DFT results

Formula & Symmetry & Theory & Result \\
\hline
hexagonal TaNi$_3$ & P6$_3$/mmc & PBEsol & second-order elastic constant C$_{33}$ 424.5 GPa; second-order elastic constant C$_{44}$ 74.54 GPa; VRH Poisson's ratio 0.313; polycrystalline longitudinal sound velocity 5.572 km s⁻¹; aggregate shear-wave velocity V$_S$ 2.908 km s⁻¹; elastic-constant Debye temperature T$_D$ 424.5 K \\
trigonal WTiSiC$_3$ & P3m1 & HSE06 & V/N 12.0 A^3/atom \\
monoclinic Mg$_2$Ge$_3$ZnO$_6$ & Pm & HSE06+BSE & median photon energy of the optical transitions 5.530 eV \\
hexagonal TaCo$_3$ & P6$_3$/mmc & PBEsol & compression modulus 276 GPa \\